First-principles data

Experimentally, Ta2Ca2O7 (Fd-3m) has a = 10.42 Å (pyrochlore). With GGA-PBEsol, we obtain for cubic pyrochlore Ta₂Ca₂O₇ an a-axis length of 10.41 angstrom.
Calculations on Hf substituting for Y (next to 2 Pt, 1 S and 3 Se) in Y4PtSe2S (P2/m) (1 in 16) with r2SCAN+SOC (remark: doubtful: it includes the strain energy of another functional's geometry) yield a substitution energy of 1.42 eV.
Calculations on a neutral Ag vacancy (site 1 of 7) in AuAg14Bi (Amm2) (32-atom cell) with BLYP yield an electronic density of states near the Fermi level (within about 0.4 eV) of 0.292 states/eV per atom.
With GGA-PBEsol, we obtain for the (1 1 0) surface of tetragonal InAg₂Zr (P4mm) (d_slab = 4.5 Å) an electronic density of states near the Fermi level (within about 0.2 eV) of 0.906 states/eV per atom.